First-principles data

TiPtSi (space group No. 216), +1% axial strain in the [001] direction by B3LYP -> theoretical band gap 2.0 eV
AlBN$_{2}$ (space group No. 187) by r2SCAN+rVV10 -> theoretical band gap 2.3 eV
Ga$_{3}$Al$_{2}$P$_{2}$As$_{3}$ (space group No. 160) by HSE06 hybrid DFT -> theoretical band gap 1.8 eV
H6Li2O10SSe (space group P1, triclinic) by HSEsol -> theoretical band gap 6.1 eV
Cu$_{2}$InAlSe$_{4}$ (space group No. 164), +1.5% axial strain in the [11$\bar{2}$0] direction by DFT-LDA -> theoretical band gap 0.5 eV
SiGe$_{5}$ (space group No. 119), at p = 1.5 GPa by HSE06@PBE -> theoretical band gap 0.9 eV
ScAl$_{2}$ (space group No. 227), constrained to the ErAl$_{2}$ lattice by DFT (PBEsol) -> theoretical band gap 0.0 eV; vs experimental value: unstrained ScAl2 (C15 (Cu2Mg type), Fd-3m): band gap = 0 eV (a metal, no gap)
TiTaSiGe (space group No. 47) by r2SCAN+rVV10 -> theoretical band gap 0.0 eV
ScB$_{3}$N$_{4}$ (space group No. 44), constrained to the AlB$_{3}$N$_{4}$ lattice by DFT (PBE) -> theoretical band gap 0.0 eV
Na$_{2}$TaNbO$_{6}$ (space group No. 25), at p = 9 GPa by HSE06@PBE -> theoretical band gap 3.9 eV
La2ScV (space group Pmm2) by SCAN -> theoretical band gap 0.0 eV
pre-perovskite PbTiO$_{3}$ by LAK -> theoretical band gap 2.7 eV